{"compound": "Zr8Ga3Co", "space_group": "P422", "method": "DFT-PBEsol", "atomic volume [A^3/atom]": 19.2}
{"compound": "Fe6PtPdNi2(1 1 0)", "space_group": "#99", "system": "3.7 Å film", "method": "DFT-HSE06", "remark": "doubtful: it includes the strain energy of another functional's geometry", "E_surf [J m-2]": 1.92}
{"compound": "C14 Laves phase ScTc2", "space_group": "P63/mmc", "method": "PET-OMAD-S (machine-learned potential)", "enthalpy of formation [eV per atom]": -0.28}
{"compound": "FePd5Sb", "space_group": "#123", "system": "Os at the Fe position, 1 in 4", "method": "DFT (LDA)", "remark": "doubtful: it includes the strain energy of another functional's geometry", "substitutional energy [eV]": 1.70}
{"compound": "Mn2GeBr6", "space_group": "#12", "system": "2D sheet, 2 layers", "method": "vdW-DF-C09", "average electron effective mass [m_0]": 1.44}
{"compound": "Sc2PdCuAl4", "space_group": "#38", "method": "r2SCAN-L", "density of states N(E) averaged over approximately EF ± 0.2 eV [states/eV per atom]": 0.316}
{"compound": "ScPtAl(0 0 1)", "space_group": "#62", "system": "15.0 Å film", "method": "DFT-PBEsol", "E_surf [J m-2]": 1.77}
{"compound": "Ti4Co5Cu", "space_group": "P4/mmm", "method": "DFT-r2SCAN", "calculated band gap [eV]": 0.00}
{"compound": "Gd2SnS5", "space_group": "#55", "method": "HSEsol", "calculated max. energy gap near EF [eV]": 0.754, "calculated E_LUMO − E_HOMO [eV]": 0.754, "largest local spin magnetic moment μ_spin [Bohr magnetons]": 7.015}
{"compound": "MgHgZn2Se4", "space_group": "Cm", "method": "DFT-PBEsol", "bulk modulus B0 [GPa]": 55}
{"compound": "NaLi2Au3C6", "space_group": "R32", "method": "TASK", "calculated band gap [eV]": 2.21}
{"compound": "LaRuGe3", "space_group": "#107", "system": "Si at the Ge position (5-fold site), 1 in 15", "method": "PET-MAD-S 1.6 (machine-learned potential)", "substitutional energy [eV]": -0.05}
{"compound": "PtAu4Ag", "space_group": "#65", "system": "neutral Au antisite on the Ag site, 36-atom cell", "method": "DFT-r2SCAN", "mean radial shift ⟨Δr⟩ of the defect's first neighbours (negative if inward) [Å]": 0.005, "largest displacement of a host atom [Å]": 0.017}
{"compound": "Ag12In3Au", "space_group": "#229", "method": "DFT-PBEsol", "atomic volume [A^3/atom]": 17.4}
{"compound": "CsFeGaF6", "space_group": "#149", "method": "DFT-HSE06", "net spin moment [μB/atom]": 0.44}
{"compound": "Ca3PdGa3Ge2", "space_group": "P31m", "system": "Sn substituting for Ge, 1 in 6", "method": "r2SCAN+SOC", "density of states N(E) averaged over approximately EF ± 0.4 eV [states/eV per atom]": 0.328}